{"compound": "Cu23O12", "space_group": "P-1, No. 2", "method": "r2SCAN", "E_f [eV/atom]": -0.49}
{"compound": "Ba2NiO5Zn", "space_group": "P-6m2, No. 187", "method": "r2SCAN+U", "E_f [eV/atom]": -1.99}
{"compound": "Cu2PSn", "space_group": "R-3m, No. 166", "method": "r2SCAN", "E_f [eV/atom]": 0.09}
{"compound": "As4GaK4LiMg2", "space_group": "I-42m, No. 121", "method": "r2SCAN+rVV10", "E_f [eV/atom]": -0.78}